Simulation summary

## K2TeCl2F4 (I4/mmm)
r2SCAN+rVV10 results
formation energy per atom: -2.3 eV per atom

## Hf4Ta2O13 (P-1)
hybrid DFT (HSE06) results
formation energy per atom: -3.4 eV per atom

## Mn3PtBe (P212121)
DFT (r2SCAN) results
formation energy per atom: -0.4 eV per atom

## CsLiW3O9 (P-6m2)
DFT (r2SCAN) results
formation energy per atom: -2.3 eV per atom

## Sr2Fe2O5 (Ima2)
r2SCAN+U results
formation energy per atom: -2.4 eV per atom
measured: formation enthalpy = -509.6 kcal/mol (298 K)

## MgCr2Be3 (P63/mmc)
DFT (r2SCAN) results
formation energy per atom: 0.1 eV per atom

## PtCOCl2 (P-4)
r2SCAN+D4 results
formation energy per atom: -0.7 eV per atom

## RbAuI4 (P21/c)
hybrid DFT (HSE06) results
formation energy per atom: -0.6 eV per atom

## CaRu2Si2 (I4/mmm)
DFT (r2SCAN) results
formation energy per atom: -0.8 eV per atom

## YBiUO6 (P3m1)
r2SCAN+rVV10 results
formation energy per atom: -3.0 eV per atom

## TiV2Ni4Pt3 (Cm)
DFT (r2SCAN) results
formation energy per atom: -0.5 eV per atom

## K2NaWF6 (Fm-3m)
DFT (r2SCAN) results
formation energy per atom: -2.8 eV per atom

## C2N2S (Cm)
r2SCAN+D4 results
formation energy per atom: 0.7 eV per atom

## HfCuSbO (P4/nmm)
hybrid DFT (HSE06) results
formation energy per atom: -1.4 eV per atom

## Ce3Ga11 (Immm)
DFT (PBE) results
formation energy per atom: -0.5 eV per atom

## PaRu2Tl (Fm-3m)
DFT (r2SCAN) results
formation energy per atom: -0.2 eV per atom